Calculated properties

- P63/mmc Ru2B3(10-12) on P-3m1 TiS2(0001): r2SCAN+rVV10 closest atomic contact across the interface 1.85 Å, interface dipole potential -0.82 eV
- AlB2-type ThNi<sub>2</sub>(10-11)/orthorhombic Y<sub>3</sub>Ge<sub>4</sub>(001) stack: r2SCAN+rVV10 work of separation W<sub>sep</sub> 2.86 J/m2, closest atomic contact across the interface 2.45 Å, interfacial contact potential 0.51 eV
- ZnS0.5625Te0.4375/MgS on GaAs(001): HSE06 with spin–orbit coupling conduction band step from ZnS<sub>0.5625</sub>Te<sub>0.4375</sub> to MgS 0.233 eV, valence band step from MgS to ZnS<sub>0.5625</sub>Te<sub>0.4375</sub> 2.102 eV, theoretical band gap of ZnS<sub>0.5625</sub>Te<sub>0.4375</sub> 2.200 eV, theoretical band gap of MgS 4.534 eV
- ScAu/InAlP<sub>2</sub>(110) metal-semiconductor junction: r2SCAN meta-GGA interface energy E<sub>int</sub> -0.17 J/m2